trigonal HfNbPtS6 (P3m1, trigonal)
functional: PBEsol+DMFT
highest long-lived on-site d-electron moment in the paramagnetic (PM) phase: 0.226 Bohr magnetons
largest unscreened (instantaneous) d-shell local moment: 1.681 Bohr magnetons
quasiparticle mass enhancement 1/Z: 1.158

trigonal Cs2H6MnNa (P-3m1, trigonal), (0001) plane strained biaxially by +3%, remaining dimensions unchanged
functional: PBEsol+DMFT
highest long-lived on-site d-electron moment in the paramagnetic (PM) phase: 2.250 Bohr magnetons
largest unscreened (instantaneous) d-shell local moment: 2.527 Bohr magnetons

cubic IrPtTi6 (Pm-3, cubic)
functional: PBEsol+DMFT
highest long-lived on-site d-electron moment in the paramagnetic (PM) phase: 0.199 Bohr magnetons
largest unscreened (instantaneous) d-shell local moment: 1.637 Bohr magnetons
quasiparticle mass enhancement 1/Z: 1.209

orthorhombic CaFeOTe (Cmcm, orthorhombic)
functional: PBEsol+DMFT
highest long-lived on-site d-electron moment in the paramagnetic (PM) phase: 3.783 Bohr magnetons
largest unscreened (instantaneous) d-shell local moment: 3.815 Bohr magnetons

monoclinic PtS6V2 (C2/m, monoclinic), uniaxial [010] strain of +1%
functional: PBEsol+DMFT
highest long-lived on-site d-electron moment in the paramagnetic (PM) phase: 0.088 Bohr magnetons
largest unscreened (instantaneous) d-shell local moment: 1.750 Bohr magnetons
quasiparticle mass enhancement 1/Z: 1.070

cubic ordered MnSe0.75S0.25 (P-43m, cubic)
functional: PBEsol+DMFT
remark: not the ground state
highest long-lived on-site d-electron moment in the paramagnetic (PM) phase: 4.419 Bohr magnetons
largest unscreened (instantaneous) d-shell local moment: 4.470 Bohr magnetons

orthorhombic Al2HfN2V (Amm2, orthorhombic)
functional: PBEsol+DMFT
highest long-lived on-site d-electron moment in the paramagnetic (PM) phase: 0.589 Bohr magnetons
largest unscreened (instantaneous) d-shell local moment: 1.917 Bohr magnetons
quasiparticle mass enhancement 1/Z: 1.399

orthorhombic Mo3Te8V (Pmm2, orthorhombic)
functional: PBEsol+DMFT
highest long-lived on-site d-electron moment in the paramagnetic (PM) phase: 0.581 Bohr magnetons
largest unscreened (instantaneous) d-shell local moment: 1.972 Bohr magnetons
quasiparticle mass enhancement 1/Z: 1.399

trigonal MoTe8VW2 (P3m1, trigonal)
functional: PBEsol+DMFT
highest long-lived on-site d-electron moment in the paramagnetic (PM) phase: 0.790 Bohr magnetons
largest unscreened (instantaneous) d-shell local moment: 2.016 Bohr magnetons
quasiparticle mass enhancement 1/Z: 1.715

tetragonal Au2CoPd (P4/mmm, tetragonal)
functional: PBEsol+DMFT
highest long-lived on-site d-electron moment in the paramagnetic (PM) phase: 1.804 Bohr magnetons
largest unscreened (instantaneous) d-shell local moment: 1.930 Bohr magnetons

hexagonal Co6Ge6Ti (P6/mmm, hexagonal)
functional: PBEsol+DMFT
highest long-lived on-site d-electron moment in the paramagnetic (PM) phase: 0.380 Bohr magnetons
largest unscreened (instantaneous) d-shell local moment: 1.643 Bohr magnetons
quasiparticle mass enhancement 1/Z: 1.353

Hf6NiGa2 (P-62m)
functional: PBEsol+DMFT
highest long-lived on-site d-electron moment in the paramagnetic (PM) phase: 0.033 Bohr magnetons
largest unscreened (instantaneous) d-shell local moment: 1.067 Bohr magnetons
quasiparticle mass enhancement 1/Z: 1.012

TiV3Co8 (P-4m2)
functional: PBEsol+DMFT
highest long-lived on-site d-electron moment in the paramagnetic (PM) phase: 0.728 Bohr magnetons
largest unscreened (instantaneous) d-shell local moment: 2.077 Bohr magnetons
quasiparticle mass enhancement 1/Z: 1.616

monoclinic Co4PdPt3 (Cm, monoclinic), sheared by +1.5% between the [100] and [010] axes
functional: PBEsol+DMFT
highest long-lived on-site d-electron moment in the paramagnetic (PM) phase: 1.430 Bohr magnetons
largest unscreened (instantaneous) d-shell local moment: 1.838 Bohr magnetons
quasiparticle mass enhancement 1/Z: 2.990

tetragonal CrOsTa2 (P4/mmm, tetragonal)
functional: PBEsol+DMFT
highest long-lived on-site d-electron moment in the paramagnetic (PM) phase: 0.106 Bohr magnetons
largest unscreened (instantaneous) d-shell local moment: 1.769 Bohr magnetons
quasiparticle mass enhancement 1/Z: 1.106

Heusler Co2MnSi, (111)-plane biaxial strain: +1%
functional: PBEsol+DMFT
highest long-lived on-site d-electron moment in the paramagnetic (PM) phase: 3.307 Bohr magnetons
largest unscreened (instantaneous) d-shell local moment: 3.506 Bohr magnetons

trigonal Pt2S6V (P-3m1, trigonal), at 8 gigapascals
functional: PBEsol+DMFT
highest long-lived on-site d-electron moment in the paramagnetic (PM) phase: 1.153 Bohr magnetons
largest unscreened (instantaneous) d-shell local moment: 2.050 Bohr magnetons
quasiparticle mass enhancement 1/Z: 2.021

trigonal AlFeH6Na (P312, trigonal), (0001)-plane biaxial strain: -0.75%
functional: PBEsol+DMFT
highest long-lived on-site d-electron moment in the paramagnetic (PM) phase: 0.000 Bohr magnetons
largest unscreened (instantaneous) d-shell local moment: 1.294 Bohr magnetons

orthorhombic Au3Pd4V (Fmmm, orthorhombic), (001)-plane biaxial strain: -1%
functional: PBEsol+DMFT
highest long-lived on-site d-electron moment in the paramagnetic (PM) phase: 2.174 Bohr magnetons
largest unscreened (instantaneous) d-shell local moment: 2.670 Bohr magnetons

rhombohedral CrN4Zr3 (R-3m, rhombohedral)
functional: PBEsol+DMFT
highest long-lived on-site d-electron moment in the paramagnetic (PM) phase: 1.945 Bohr magnetons
largest unscreened (instantaneous) d-shell local moment: 2.464 Bohr magnetons

rhombohedral CrF6Tl (R-3, rhombohedral), (0001)-plane biaxial strain: +0.75%
functional: PBEsol+DMFT
highest long-lived on-site d-electron moment in the paramagnetic (PM) phase: 2.927 Bohr magnetons
largest unscreened (instantaneous) d-shell local moment: 3.018 Bohr magnetons

FePd5Sb (P4/mmm), -0.75% uniaxial strain along [110]
functional: PBEsol+DMFT
highest long-lived on-site d-electron moment in the paramagnetic (PM) phase: 3.054 Bohr magnetons
largest unscreened (instantaneous) d-shell local moment: 3.146 Bohr magnetons

tetragonal Al5TiW2 (P4/mmm, tetragonal)
functional: PBEsol+DMFT
highest long-lived on-site d-electron moment in the paramagnetic (PM) phase: 0.159 Bohr magnetons
largest unscreened (instantaneous) d-shell local moment: 1.581 Bohr magnetons
quasiparticle mass enhancement 1/Z: 1.058

B2 CoFe, (110) plane strained biaxially by +4.5%, remaining dimensions unchanged
functional: PBEsol+DMFT
highest long-lived on-site d-electron moment in the paramagnetic (PM) phase: 2.490 Bohr magnetons
largest unscreened (instantaneous) d-shell local moment: 2.730 Bohr magnetons